Calculated properties

When a (010)-oriented surface of Cu$_3$In$_2$Pd$_4$ (C2/m) (d$_{slab}$ = 8.1 Å) is calculated with PET-MAD-S 1.6 (machine-learned potential), the γ$_{surf}$ is 1.39 J/m^2.

When the (10-10) surface of Hf3Ti3Ge2Si (P-62m) (6.0 Å film) is calculated with optB86b-vdW (remark: doubtful: it includes the strain energy of another functional's geometry), the γ$_{surf}$ is 2.48 J/m^2.

When a (11$\bar{2}$0)-oriented surface of AgAu$_2$CoIn (P3m1) (d$_{slab}$ = 4.3 Å) is calculated with HISS (remark: doubtful: it includes the strain energy of another functional's geometry), the γ$_{surf}$ is 0.77 J/m^2.

When a (110)-oriented surface of δ-lithium aluminate (d$_{slab}$ = 6.9 Å) is calculated with LAK (remark: doubtful: it includes the strain energy of another functional's geometry), the γ$_{surf}$ is 2.23 J/m^2.

We ran MACE-MPA-0 (machine-learned potential) on a (100)-oriented surface of AgAuIn (P4/nmm) (d$_{slab}$ = 8.9 Å) and found that its γ$_{surf}$ is 0.68 J/m^2.

When the (100) surface of Cd5OS4 (I-4m2) (8.1 Å film) is calculated with r2SCAN+D3(BJ) (remark: doubtful: the cells may differ in a second way, such as a distortion that only some of them made, so their differences needn't come from the stated change), the γ$_{surf}$ is 0.62 J/m^2.

When a (001)-oriented surface of Cu$_3$HfZr (Cmcm) (d$_{slab}$ = 8.4 Å) is calculated with HSE (remark: doubtful: it includes the strain energy of another functional's geometry), the γ$_{surf}$ is 1.83 J/m^2.

We ran MS1 on a (010)-oriented surface of IrTe$_5$ (C2/m) (d$_{slab}$ = 4.1 Å) (remark: doubtful: it includes the strain energy of another functional's geometry) and found that its γ$_{surf}$ is 0.33 J/m^2.

When the (100) surface of Ba2CdSb2 (Cmc21) (7.3 Å film) is calculated with r²SCAN, the γ$_{surf}$ is 0.70 J/m^2.

We ran r²SCAN on a (100)-oriented surface of Cu$_2$Pd$_5$Sb (I4/mmm) (d$_{slab}$ = 4.0 Å) and found that its γ$_{surf}$ is 1.47 J/m^2.

We ran LAK on the (10-11) surface of CaZrO3 (R-3) (9.2 Å film) (remark: doubtful: it includes the strain energy of another functional's geometry) and found that its γ$_{surf}$ is 1.42 J/m^2.

We ran PET-OMAD-S (machine-learned potential) on a (100)-oriented surface of Mo$_4$W$_5$ (C2/m) (d$_{slab}$ = 14.1 Å) and found that its γ$_{surf}$ is 4.05 J/m^2.